First-principles data

Within r2SCAN meta-GGA, lacroixite (NaAl(PO₄)F) is found to have a frequency of the strongest IR mode of 1050 cm⁻¹, an integrated molar absorption coefficient of the strongest IR band of 897 km/mol, a sum of IR intensities of 4868 km/mol and a wavenumber of the highest-lying longitudinal polar phonon of 1173 cm⁻¹. BaTi₂O₅ [No. 62] was studied in r2SCAN meta-GGA, where its frequency of the strongest IR mode equals 262 cm⁻¹, its integrated molar absorption coefficient of the strongest IR band equals 2369 km/mol, its sum of IR intensities equals 10134 km/mol and its wavenumber of the highest-lying longitudinal polar phonon equals 912 cm⁻¹. KLa₂NbO₆ [No. 12] was studied in r2SCAN meta-GGA, where its frequency of the strongest IR mode equals 280 cm⁻¹, its integrated molar absorption coefficient of the strongest IR band equals 872 km/mol, its sum of IR intensities equals 8689 km/mol and its wavenumber of the highest-lying longitudinal polar phonon equals 839 cm⁻¹. Within r2SCAN and HSE06, CuVF6 [P-1] is found to have a frequency of the strongest IR mode of 637 cm⁻¹, an integrated molar absorption coefficient of the strongest IR band of 984 km/mol, a sum of IR intensities of 3396 km/mol and a wavenumber of the highest-lying longitudinal polar phonon of 786 cm⁻¹. NbOF₃ [No. 63] was studied in r2SCAN+rVV10 and r2SCAN, where its frequency of the strongest IR mode equals 553 cm⁻¹, its integrated molar absorption coefficient of the strongest IR band equals 1832 km/mol, its sum of IR intensities equals 5956 km/mol and its wavenumber of the highest-lying longitudinal polar phonon equals 1031 cm⁻¹. Na₆PbO₅ [No. 107] was studied in r2SCAN meta-GGA, where its frequency of the strongest IR mode equals 491 cm⁻¹, its integrated molar absorption coefficient of the strongest IR band equals 1209 km/mol, its sum of IR intensities equals 4204 km/mol and its wavenumber of the highest-lying longitudinal polar phonon equals 566 cm⁻¹. LiMnTiF₆ [No. 150] was studied in r2SCAN+U and HSE06, where its frequency of the strongest IR mode equals 445 cm⁻¹, its integrated molar absorption coefficient of the strongest IR band equals 654 km/mol, its sum of IR intensities equals 3128 km/mol and its wavenumber of the highest-lying longitudinal polar phonon equals 629 cm⁻¹. NaFe₂(HPO₄)(PO₄) [No. 2] was studied in r2SCAN+U and HSE06, where its frequency of the strongest IR mode equals 2975 cm⁻¹, its integrated molar absorption coefficient of the strongest IR band equals 3214 km/mol, its sum of IR intensities equals 11202 km/mol and its wavenumber of the highest-lying longitudinal polar phonon equals 3035 cm⁻¹. Within r2SCAN+U and HSE06, NbVO₄ [No. 13] is found to have a frequency of the strongest IR mode of 305 cm⁻¹, an integrated molar absorption coefficient of the strongest IR band of 1808 km/mol, a sum of IR intensities of 9418 km/mol and a wavenumber of the highest-lying longitudinal polar phonon of 847 cm⁻¹. Ga₄AsP₃ [No. 215] was studied in r2SCAN meta-GGA, where its frequency of the strongest IR mode equals 353 cm⁻¹, its integrated molar absorption coefficient of the strongest IR band equals 1821 km/mol, its sum of IR intensities equals 2315 km/mol and its wavenumber of the highest-lying longitudinal polar phonon equals 384 cm⁻¹. Within r2SCAN meta-GGA, La₂Zn₂O₅ [No. 62] is found to have a frequency of the strongest IR mode of 313 cm⁻¹, an integrated molar absorption coefficient of the strongest IR band of 959 km/mol, a sum of IR intensities of 7089 km/mol and a wavenumber of the highest-lying longitudinal polar phonon of 593 cm⁻¹. Within r2SCAN+U and HSE06, AgFe(SeO₃)₂ [No. 33] is found to have a frequency of the strongest IR mode of 650 cm⁻¹, an integrated molar absorption coefficient of the strongest IR band of 1645 km/mol, a sum of IR intensities of 7328 km/mol and a wavenumber of the highest-lying longitudinal polar phonon of 821 cm⁻¹. Ge₃(PO₄)F₃ [No. 1] was studied in r2SCAN meta-GGA, where its frequency of the strongest IR mode equals 1061 cm⁻¹, its integrated molar absorption coefficient of the strongest IR band equals 1147 km/mol, its sum of IR intensities equals 7294 km/mol and its wavenumber of the highest-lying longitudinal polar phonon equals 1119 cm⁻¹. Sr₃AlP₃ [No. 64] was studied in r2SCAN+rVV10 and r2SCAN, where its frequency of the strongest IR mode equals 371 cm⁻¹, its integrated molar absorption coefficient of the strongest IR band equals 685 km/mol, its sum of IR intensities equals 3812 km/mol and its wavenumber of the highest-lying longitudinal polar phonon equals 425 cm⁻¹. Ni₃Fe₄(PO₄)₆ [No. 2] was studied in r2SCAN+U and HSE06, where its frequency of the strongest IR mode equals 915 cm⁻¹, its integrated molar absorption coefficient of the strongest IR band equals 4986 km/mol, its sum of IR intensities equals 34515 km/mol and its wavenumber of the highest-lying longitudinal polar phonon equals 1249 cm⁻¹. AgCuPO4 [P21/c] was studied in r2SCAN and HSE06, where its frequency of the strongest IR mode equals 1020 cm⁻¹, its integrated molar absorption coefficient of the strongest IR band equals 698 km/mol, its sum of IR intensities equals 4573 km/mol and its wavenumber of the highest-lying longitudinal polar phonon equals 1122 cm⁻¹. WMoSeS₃ [No. 156] was studied in r2SCAN+rVV10 and r2SCAN, where its frequency of the strongest IR mode equals 295 cm⁻¹, its integrated molar absorption coefficient of the strongest IR band equals 48.5 km/mol, its sum of IR intensities equals 82.9 km/mol and its wavenumber of the highest-lying longitudinal polar phonon equals 468 cm⁻¹. Tb3CuSiS7 [P63] was studied in r2SCAN meta-GGA, where its frequency of the strongest IR mode equals 259 cm⁻¹, its integrated molar absorption coefficient of the strongest IR band equals 1302 km/mol, its sum of IR intensities equals 4997 km/mol and its wavenumber of the highest-lying longitudinal polar phonon equals 574 cm⁻¹. Within r2SCAN meta-GGA, matlockite-type CaHCl is found to have a frequency of the strongest IR mode of 817 cm⁻¹, an integrated molar absorption coefficient of the strongest IR band of 1878 km/mol, a sum of IR intensities of 3050 km/mol and a wavenumber of the highest-lying longitudinal polar phonon of 1155 cm⁻¹. SrSF [No. 64] was studied in r2SCAN meta-GGA, where its frequency of the strongest IR mode equals 218 cm⁻¹, its integrated molar absorption coefficient of the strongest IR band equals 154 km/mol, its sum of IR intensities equals 632 km/mol and its wavenumber of the highest-lying longitudinal polar phonon equals 348 cm⁻¹. Ba₄TeSe₂S [No. 74] was studied in r2SCAN+rVV10 and r2SCAN, where its frequency of the strongest IR mode equals 99 cm⁻¹, its integrated molar absorption coefficient of the strongest IR band equals 211 km/mol, its sum of IR intensities equals 1814 km/mol and its wavenumber of the highest-lying longitudinal polar phonon equals 197 cm⁻¹. Within r2SCAN+U and HSE06, AgFeSi₂O₆ [No. 15] is found to have a frequency of the strongest IR mode of 866 cm⁻¹, an integrated molar absorption coefficient of the strongest IR band of 1651 km/mol, a sum of IR intensities of 8862 km/mol and a wavenumber of the highest-lying longitudinal polar phonon of 1121 cm⁻¹. defect chalcopyrite ZnGa₂S₄ [No. 82] was studied in r2SCAN meta-GGA, where its frequency of the strongest IR mode equals 323 cm⁻¹, its integrated molar absorption coefficient of the strongest IR band equals 1055 km/mol, its sum of IR intensities equals 2130 km/mol and its wavenumber of the highest-lying longitudinal polar phonon equals 396 cm⁻¹. Within r2SCAN meta-GGA, NaPr2(SO4)2F3 [C2/c] is found to have a frequency of the strongest IR mode of 1069 cm⁻¹, an integrated molar absorption coefficient of the strongest IR band of 1698 km/mol, a sum of IR intensities of 8934 km/mol and a wavenumber of the highest-lying longitudinal polar phonon of 1240 cm⁻¹.